Calculated properties

Compound, Space group, Functional, Formation energy [eV per atom], expt.
tetragonal AuGaSe2, "I-42d, #122", r²SCAN+rVV10, -0.3, -
B2 CoGa, Pm-3m, r2SCAN, -0.2, formation enthalpy -71 kJ/mol (B2)
triclinic OsSi4P4, "P1, #1", r2SCAN, -0.4, -
triclinic Y4C4Te, "P-1, #2", r²SCAN+rVV10, -0.7, -
BaTi15C12O6, P63/mcm, r2SCAN, -1.7, -
tetragonal lithium gallium telluride, "P-4m2, #115", r²SCAN+rVV10, -0.7, -
triclinic Mn3PdO8·4H2O, "P-1, #2", r²SCAN+rVV10, -1.3, -
monoclinic Ba7Ge4Te5, "Pm, #6", r2SCAN, -1.4, -
monoclinic Tm2CrO6, "C2/c, #15", r2SCAN, -3.0, -
rhombohedral HgRhO2, "R-3m, #166", PBEsol, -0.6, -
Lu4GeC2, R-3m, r²SCAN+D4, -0.6, -
Rb2SiO3, Cmce, r2SCAN, -2.5, "Rb2SiO3 (phase not stated): formation enthalpy -352.8 kcal/mol (single crystal, 298 K)"
rhombohedral RbTiO2, "R-3m, #166", LDA, -2.6, -
trigonal In2ZrN2, "P-3m1, #164", r2SCAN, -0.7, -
monoclinic Cd3Te2Se, "Cc, #9", r²SCAN+rVV10, -0.6, -
orthorhombic MgZn5O6, "Cmc21, #36", HSE06, -1.7, -
tetragonal FeB7As8O32, "I-4, #82", r²SCAN+U, -1.9, -
orthorhombic RbAgCuVTe4, "Ama2, #40", r2SCAN, -0.5, -
Ta2C, P63mc, PBEsol, -0.6, Ta2C (P-3m1): formation enthalpy -51 kcal/mol (298 K)
NiB144O23, P3m1, r2SCAN, -0.7, -
hexagonal AcInO3, "P63cm, #185", r2SCAN, -2.7, -
hexagonal Rb3Nd3SeS5, "P63, #173", r2SCAN, -2.1, -
triclinic NbSb3O8, "P-1, #2", r2SCAN, -1.9, -
triclinic Mn15Co21Zn2, "P-1, #2", r2SCAN, -0.1, -